[r²SCAN] Ag2In2GeS6 (Cc, No. 9), neutral Ge vacancy (V_Ge), Ge-rich conditions: formation enthalpy = 2.97 eV
[r²SCAN] CuBSeS (011) surface (I2_12_12_1, No. 24), outermost layer S, subsurface B and, on the other side, outermost layer Cu, subsurface Se: mean surface energy γ = 0.47 J m-2, lowest empty surface level below the bottom of the conduction band = 0.19 eV, half the trace of the mean surface stress tensor (tensile positive) = -0.3 N/m
[r2SCAN with HSE06 band edges] Ba(BF4)2 (C2/m, No. 12) (remark: only lower bounds): p-type pinning energy E_pin(p) − E_VBM = 1.02 eV, n-type doping limit (E_CBM − EF) = 2.57 eV
[r²SCAN] strontium rhodium germanide SrRh2Ge2 (I4/mmm, No. 139), Ba as a dilute alloying solute (remark: it replaces Sr): solution energy E_sol at solute saturation = 0.25 eV, volume change of the host lattice = 7.0 Å³ per solute atom
[HSE] omeiite (OsAs2) (Pnnm, No. 58), (110) surface plane, outermost layer As, subsurface As and 2 Os, from the bulk band edges: ionization energy = 5.95 eV
[r²SCAN] hafnium zirconium oxide HfZrO4 (P2_1, No. 4), (001) surface plane, outermost layer O, subsurface O and Zr, from the bulk band edges: ionization energy = 7.80 eV
[r2SCAN+rVV10 with HSE06 band edges] ScOCl (Pmmn, No. 59), O vacancy (V_O): (-/2-) double acceptor level above the valence band = 5.80 eV, (-/2-) double acceptor level below the conduction band = 0.20 eV
[r²SCAN] La6Pd13Zn4 intermetallic (Im-3m, No. 229), Ge as a dilute alloying solute (remark: it replaces Pd): solution energy E_sol at solute saturation = 0.20 eV, volume change of the host lattice = 4.9 Å³ per solute atom
[r2SCAN with HSE06 band edges] barium strontium oxide Ba2SrO3 (Immm, No. 71), H in an interstitial position (H_i): (+/-) transition level above the valence band = 2.78 eV, (+/-) transition level below the conduction band = 0.77 eV
[r2SCAN+rVV10 with HSE06 band edges] Ge2SiAs3 (C2/m, No. 12), C substituting for As (C_As), crystallographic site 4i, (x, y, z) = (0.04, 0, 0.33): (0/-) acceptor level above the valence band = 0.04 eV, (0/-) acceptor level below the conduction band = 1.06 eV
[r2SCAN+rVV10] CdAlAsSe (R3m, No. 160), neutral As vacancy (V_As), As-rich conditions: unrelaxed defect formation energy = 4.86 eV, change in net magnetic moment = 1 μB
[r²SCAN] YbAuIn (P-62m), (0001) surface, ending in Au2In3 over Yb3Au: vacuum work function = 4.17 eV
[HSE] triclinic CaSi2O5, O vacancy (V_O), crystallographic site 2i, (x, y, z) = (0.07, 0.2, 0.39): (2+/0) transition level above the valence band = 3.61 eV, (2+/0) transition level below the conduction band = 3.33 eV, (0/-) acceptor level above the valence band = 6.44 eV, (0/-) acceptor level below the conduction band = 0.49 eV, (-/2-) double acceptor level above the valence band = 6.58 eV, (-/2-) double acceptor level below the conduction band = 0.35 eV
[r²SCAN] MgO (Fm-3m), Be migration by the interstitial mechanism, rock-salt, charge +2: migration energy (Em) for three-dimensional transport = 2.28 eV
[RPA+ on HSE06's orbitals] zinc-blende ZnSe, Na interstitial migration, singly positive (remark: this method missed its lab check): migration energy barrier for 3D percolation = 0.95 eV
[HSE] silver tantalum sulfide AgTaS3 (Cmcm, No. 63), Ti substituting for Ta (Ti_Ta): (0/-) acceptor level above the valence band = 0.02 eV, (0/-) acceptor level below the conduction band = 0.36 eV